Calculated properties

| Crystal | Symmetry | Method | Result |
|---|---|---|---|
| Al₂BeSiN₄ | No. 121 | r2SCAN+rVV10 with independent particles and HSE06's gap | V-number 47.9; variation of the optical absorption onset with polarisation 0.15 eV; independent-particle electronic dielectric constant 4.09; theoretical maximum solar cell efficiency for a film 500 nm thick 0.0 %; linear absorption coefficient at a wavelength of 589 nm 0.00 per μm |
| BiAsO4 | P21/c | r2SCAN with independent particles and HSE06's gap | V-number 29.9; variation of the optical absorption onset with polarisation 0.08 eV; independent-particle electronic dielectric constant 4.22; theoretical maximum solar cell efficiency for a film 500 nm thick 0.0 %; linear absorption coefficient at a wavelength of 589 nm 0.00 per μm |
| AlInMnS₄ | No. 82 | r2SCAN+rVV10 with independent particles and HSE06's gap | V-number 16.5; independent-particle electronic dielectric constant 5.15; linear absorption coefficient at a wavelength of 589 nm 0.00 per μm |
| ScTaP₂O₁₂S | No. 9 | r2SCAN with independent particles and HSE06's gap | V-number 36.9; variation of the optical absorption onset with polarisation 0.28 eV; independent-particle electronic dielectric constant 2.81; theoretical maximum solar cell efficiency for a film 500 nm thick 0.0 %; linear absorption coefficient at a wavelength of 589 nm 0.00 per μm |
| NaSi₂N₃ | No. 36 | r2SCAN with independent particles and G0W0's gap | V-number 57.1; variation of the optical absorption onset with polarisation 0.14 eV; independent-particle electronic dielectric constant 3.54; theoretical maximum solar cell efficiency for a film 500 nm thick 0.0 %; linear absorption coefficient at a wavelength of 589 nm 0.00 per μm |
| CuGaI4 | I-4 | an independent-particle absorption spectrum (r2SCAN, shifted to HSE06's gap) | V-number 10.4; independent-particle birefringence Δn in the long-wavelength limit 0.029; variation of the optical absorption onset with polarisation 0.02 eV; n(0) (IPA) 2.12; independent-particle electronic dielectric constant 4.47; computed blueshift of the optical absorption onset from the electronic band gap 0.08 eV |
| ordered Sn₀.₅Ge₀.₅O₂ | No. 109 | r2SCAN with independent particles and HSE06's gap | V-number 35.8; variation of the optical absorption onset with polarisation 0.82 eV; independent-particle electronic dielectric constant 3.77; theoretical maximum solar cell efficiency for a film 500 nm thick 0.3 %; linear absorption coefficient at a wavelength of 589 nm 0.00 per μm |
| Sr₂GeO₄ | No. 14 | r2SCAN with independent particles and HSE06's gap | V-number 50.7; variation of the optical absorption onset with polarisation 0.47 eV; independent-particle electronic dielectric constant 3.11; theoretical maximum solar cell efficiency for a film 500 nm thick 0.0 %; linear absorption coefficient at a wavelength of 589 nm 0.00 per μm |
| WGd₆O₁₂ | No. 148 | an independent-particle absorption spectrum (r2SCAN, shifted to HSE06's gap) | V-number 31.0; independent-particle birefringence Δn in the long-wavelength limit 0.039; variation of the optical absorption onset with polarisation 0.02 eV; n(0) (IPA) 2.07; independent-particle electronic dielectric constant 4.28; theoretical maximum solar cell efficiency for a film 100 nm thick 0.0 % |
| NiMg₃O₄ | No. 221 | r2SCAN+U with independent particles and r2SCAN+U's gap | V-number 22.9; variation of the optical absorption onset with polarisation 0.00 eV; independent-particle electronic dielectric constant 3.59; linear absorption coefficient at a wavelength of 589 nm 0.00 per μm; theoretical maximum solar cell efficiency for a film 50 nm thick 0.0 % |
| Li₄NH | No. 88 | r2SCAN with independent particles and HSE06's gap | V-number 9.75; variation of the optical absorption onset with polarisation 0.09 eV; independent-particle electronic dielectric constant 4.26; theoretical maximum solar cell efficiency for a film 500 nm thick 1.3 %; linear absorption coefficient at a wavelength of 589 nm 0.00 per μm |
| tetragonal Ti₄Bi₄SrO₁₅ | - | r2SCAN with independent particles and HSE06's gap | V-number 20.0; variation of the optical absorption onset with polarisation 0.14 eV; independent-particle electronic dielectric constant 5.94; theoretical maximum solar cell efficiency for a film 500 nm thick 0.2 %; linear absorption coefficient at a wavelength of 589 nm 0.00 per μm |
| Bi2WO6 | Aea2 | r2SCAN with independent particles and HSE06's gap | V-number 22.8; variation of the optical absorption onset with polarisation 0.26 eV; independent-particle electronic dielectric constant 5.28; theoretical maximum solar cell efficiency for a film 500 nm thick 0.2 %; linear absorption coefficient at a wavelength of 589 nm 0.00 per μm |
| Cd₂SiO₄ | No. 148 | r2SCAN with independent particles and HSE06's gap | V-number 31.3; variation of the optical absorption onset with polarisation 0.18 eV; independent-particle electronic dielectric constant 2.93; theoretical maximum solar cell efficiency for a film 500 nm thick 0.2 %; linear absorption coefficient at a wavelength of 589 nm 0.00 per μm |
| SnTi₃Y₄O₁₄ | No. 166 | r2SCAN with independent particles and HSE06's gap | V-number 28.5; variation of the optical absorption onset with polarisation 0.16 eV; independent-particle electronic dielectric constant 4.42; theoretical maximum solar cell efficiency for a film 500 nm thick 0.0 %; linear absorption coefficient at a wavelength of 589 nm 0.00 per μm |
| orthorhombic Mo₃Al₂O₁₂ | - | r2SCAN with independent particles and HSE06's gap | V-number 28.2; variation of the optical absorption onset with polarisation 0.06 eV; independent-particle electronic dielectric constant 3.55; theoretical maximum solar cell efficiency for a film 500 nm thick 0.0 %; linear absorption coefficient at a wavelength of 589 nm 0.00 per μm |